We ran r²SCAN+rVV10 on a full inhibitor layer of iodoethane (bound by EtI → C2H5* + I*) on bare Mo(110) (1.54 nm² cell, 2.6 molecules per nm²) and found that its mean length of the C-Mo bonds to the surface is 2.45 Å, its mean Bader charge of a molecule's largest adsorbed fragment is -0.55 e and its change in the cell's dipole moment from the uninhibited surface (positive if its positive end points outward) is 1.08 e Å.